Q: What does r2SCAN molecular dynamics give for the recoil ejection of SiH3 from the surface of Si(111), with one H on each top Si atom, then modified (added H: 5.2 per nm²) (kick along the outward normal to the group SiH3 as a whole, which has 1 Si-Si bond to the surface and whose Si lies 0.55 Å below the highest atom, 1.15 nm² cell at 0 K, one trajectory after a recoil of 3.931 eV)?
A: The restoring force on SiH3 at 10.56 fs is 2.02 eV/Å, the restoring force on SiH3 at 23.3 fs is 1.93 eV/Å, the restoring force on SiH3 at 38.7 fs is 1.60 eV/Å, the restoring force on SiH3 at 58.5 fs is 0.92 eV/Å and the restoring force on SiH3 at 87.1 fs is 0.4 eV/Å.